## AgMgSr₆ (I4/mmm), (100) surface plane, 11.4 Å film
r2SCAN results
surface energy: 0.40 J/m²

## Rh₂MnSc (Fm-3m), Au-for-Rh substitution (Au(Rh)), 1 in 16
r2SCAN results
density of states within about 0.4 eV of the Fermi level: 0.370 states/eV per atom
spin polarisation near the Fermi level: 20.08 %
largest spin moment on one atom: 4.093 μB

## AuAlS2 (P42/m), (101) surface, 12.5 Å film
r2SCAN results
surface energy: 0.40 J/m²

## ordered Mg₂.₅Zn₀.₅Ga (P6₃/mmc)
N12 results
density of states within about 0.4 eV of the Fermi level: 0.291 states/eV per atom

## MoTi₃ (Imma), (110) surface plane, 6.8 Å film
PBEsol results
density of states within about 0.2 eV of the Fermi level: 1.580 states/eV per atom

## Ni₃Ir (P4/mmm)
PBEsol results
density of states within about 0.2 eV of the Fermi level: 1.635 states/eV per atom
mean Fermi velocity: 2.217 10⁵ m/s
spin polarisation near the Fermi level: -16.09 %
shear modulus (Hill average): 119.2 GPa
Young's modulus (Hill average): 310.0 GPa
elastic constant C11: 433.5 GPa

## Ir12CoNi2 (I4/m)
vdW-DF-cx results
calculated band gap: 0.00 eV

## L10 IrV (P4/mmm), (101) surface plane, 8.7 Å film
MS-PBEl results
work function: 4.39 eV